Ti₂SO(010) (No. 44), 9.2 Å film by DFT (PBE) -> vacuum work function 3.6 eV
B20 CoGe (P213), (001) surface, 7.0 Å film by DFT (PBE) -> vacuum work function 4.5 eV
Co₂GeSi(100) (No. 4), 9.1 Å film by DFT (PBE) -> vacuum work function 4.5 eV
TaSiC2 (R3m), (11-20) surface, 4.8 Å film by DFT (r2SCAN) -> vacuum work function 4.4 eV